## Cs3NiO3 (P-1), temperature: 300
r2SCAN+U results
four-phonon scattering fraction for heat-carrying modes at room temperature from the Boltzmann transport equation with r2SCAN+U: 22.0 %
r2SCAN+U BTE phonon MFP at 50% thermal conductivity accumulation at room temperature: 5.8 nm

## MgMnO3 (R-3), temperature: 300
r2SCAN+U results
four-phonon scattering fraction for heat-carrying modes at room temperature from the Boltzmann transport equation with r2SCAN+U: 4.0 %
r2SCAN+U BTE phonon MFP at 50% thermal conductivity accumulation at room temperature: 59.6 nm

## FeAuO2 (R-3m), temperature: 300, grain: 50
r2SCAN+U results
four-phonon scattering fraction for heat-carrying modes at room temperature from the Boltzmann transport equation with r2SCAN+U: 17.0 %
r2SCAN+U BTE phonon MFP at 50% thermal conductivity accumulation at room temperature: 80.2 nm
r2SCAN+U lattice thermal conductivity at room temperature for a grain size of 50 nm, normalized to the bulk value: 42 %

## HgNiO2 (R-3m), temperature: 300
r2SCAN+U results
four-phonon scattering fraction for heat-carrying modes at room temperature from the Boltzmann transport equation with r2SCAN+U: 8.9 %
r2SCAN+U BTE phonon MFP at 50% thermal conductivity accumulation at room temperature: 62.4 nm
r2SCAN+U isotope effect P = κ_pure/κ_nat − 1 on the lattice thermal conductivity at room temperature: 2.4 %

## CsMn2FeO6 (C2/m), temperature: 300
r2SCAN+U results
four-phonon scattering fraction for heat-carrying modes at room temperature from the Boltzmann transport equation with r2SCAN+U: 8.3 %
r2SCAN+U BTE phonon MFP at 50% thermal conductivity accumulation at room temperature: 24.1 nm

## LiMoOF4 (P4/n), temperature: 300
r2SCAN+U+rVV10 results
four-phonon scattering fraction for heat-carrying modes at room temperature from the Boltzmann transport equation with r2SCAN+U: 23.9 %
r2SCAN+U BTE phonon MFP at 50% thermal conductivity accumulation at room temperature: 5.8 nm

## La3Co2NbO9 (P21/c), temperature: 300
r2SCAN+U results
four-phonon scattering fraction for heat-carrying modes at room temperature from the Boltzmann transport equation with r2SCAN+U: 4.0 %
r2SCAN+U BTE phonon MFP at 50% thermal conductivity accumulation at room temperature: 40.0 nm

## MoOF3 (Imm2), temperature: 300
r2SCAN+U+rVV10 results
four-phonon scattering fraction for heat-carrying modes at room temperature from the Boltzmann transport equation with r2SCAN+U: 19.6 %
r2SCAN+U BTE phonon MFP at 50% thermal conductivity accumulation at room temperature: 8.1 nm

## La5Co3NbO13 (P21), temperature: 300
r2SCAN+U results
four-phonon scattering fraction for heat-carrying modes at room temperature from the Boltzmann transport equation with r2SCAN+U: 4.3 %
r2SCAN+U BTE phonon MFP at 50% thermal conductivity accumulation at room temperature: 26.8 nm

## V2SiO4 (Fd-3m), temperature: 300
r2SCAN+U results
four-phonon scattering fraction for heat-carrying modes at room temperature from the Boltzmann transport equation with r2SCAN+U: 3.0 %
r2SCAN+U BTE phonon MFP at 50% thermal conductivity accumulation at room temperature: 102.9 nm

## CuCrO2 (P63/mmc), temperature: 300, grain: 1000
r2SCAN+U results
four-phonon scattering fraction for heat-carrying modes at room temperature from the Boltzmann transport equation with r2SCAN+U: 13.1 %
r2SCAN+U BTE phonon MFP at 50% thermal conductivity accumulation at room temperature: 132.9 nm

## CuPd4O5 (Cccm), temperature: 300
r2SCAN+U results
four-phonon scattering fraction for heat-carrying modes at room temperature from the Boltzmann transport equation with r2SCAN+U: 8.5 %
r2SCAN+U BTE phonon MFP at 50% thermal conductivity accumulation at room temperature: 166.4 nm
r2SCAN+U isotope effect P = κ_pure/κ_nat − 1 on the lattice thermal conductivity at room temperature: 9.2 %